Simulation summary

ordered W$_{0.5}$Mo$_{0.5}$Se$_{2}$, atomically thin sheet, biaxial in-plane strain ε = +1.6% by PBE → ionization potential 5.28 eV
Zr$_{3}$Cl$_{4}$F$_{2}$, atomically thin sheet, uniaxially strained in-plane by -1.5%, normal to a shortest lattice vector by HSE06@PBE → ionization potential 4.14 eV
GaSe, atomically thin sheet, uniaxially strained in-plane by +3%, normal to a shortest lattice vector by r²SCAN+D3(BJ)-ATM → ionization potential 5.99 eV
SnS, atomically thin sheet, biaxial in-plane strain ε = +3% by HSE06@PBE → ionization potential 4.94 eV
ZrNCl, sheet, +1.5% uniaxial strain in its plane, at right angles to a shortest lattice vector by PBE0@PBE → ionization potential 7.77 eV
In4S2SeTe, 2D slab, +2% in-plane uniaxial strain perpendicular to the shortest lattice vector by PBE (remark: doubtful) → ionization potential 5.90 eV
ordered Hf$_{0.75}$Ti$_{0.25}$S$_{2}$, atomically thin sheet by HSE06+D3(BJ) → ionization potential 6.75 eV
Sb$_{2}$SeTe$_{2}$, atomically thin sheet, uniaxially strained by +1.5% along a shortest lattice vector, transverse dimensions unchanged by PBEsol (remark: doubtful) → ionization potential 4.98 eV
PbMnCl$_{2}$I$_{2}$, atomically thin sheet by revPBE → ionization potential 5.75 eV
Ge$_{2}$CO$_{2}$, atomically thin sheet, biaxial in-plane strain ε = +3% by PBE+D3 → ionization potential 7.75 eV
P, atomically thin sheet by PBEsol → ionization potential 4.93 eV
CoCl$_{2}$, atomically thin sheet, +0.75% uniaxial strain along the shortest lattice vector by HSE03 → ionization potential 7.67 eV
SnPbSSe, sheet by LAK (remark: doubtful) → ionization potential 3.45 eV
MoW$_{2}$Se$_{6}$, atomically thin sheet by LDA → ionization potential 5.52 eV
ordered MoSe$_{0.5}$S$_{1.5}$, atomically thin sheet by RPBE (remark: doubtful) → ionization potential 5.45 eV
SnGeSb$_{4}$Te$_{8}$, atomically thin sheet, biaxial in-plane strain ε = +1% by HSE06 → ionization potential 4.90 eV